HSE06 run on bixbyite diindium trioxide, Cr_In, on the In site with 6 O neighbours at a mean 2.19 Å, net spin 1 μB at charge +2 and 2 μB at charge +1 (remark: such values missed their lab check) finished: emission width at 0 K (electron capture at charge +2) = 0.55 eV
ωB97M-V/SMD//B3LYP-D4 run on aqueous cleavage of the Si-O bond of Si(OH)2-O in the ring Si(OH)2O(Si(OH)2O) (a cluster model of strained SiO2) by water, 3 further explicit waters, in pure water, associative path (remark: this method missed its lab check) finished: gas-phase electronic part of the Gibbs energy barrier at 25 °C = -2.1 kJ/mol, continuum solvation part of the Gibbs energy barrier at 25 °C = 19.7 kJ/mol, zero-point part of the Gibbs energy barrier at 25 °C = -3.0 kJ/mol, thermal enthalpy part of the Gibbs energy barrier at 25 °C = -1.8 kJ/mol, entropic (-TΔS) part of the Gibbs energy barrier at 25 °C = 3.8 kJ/mol
rev-vdW-DF2//r2SCAN+rVV10 run on hydroxylated monoclinic HfO2(-111), with 2.3 terminal OH and 2.3 bridging OH per nm², after adsorbing 6.1 HCl per nm², removal of one surface atom as H2O(g), 1.31 nm² cell (remark: not checked against measurements; an upper bound) finished: removal energy (at the easiest site found, with any ligands taken from the surface) = 0.85 eV
LAK run on oxygen vacancy in TaN(001)/a-Al2O3/TaN(001) stack with oxygen content raised by 4.8 atoms per nm², 3.7 Å from the electrode's outer plane at interface 2, in the amorphous Al2O3, at a site bonded to 3 Al, 8.0×10¹³ per cm² (remark: one site in one model; includes a wider rearrangement of the stack; another form of the defect shifts it differently; only its sign was checked against measurements) finished: shift of the electron barrier (positive if the effective work function rises) = -0.52 eV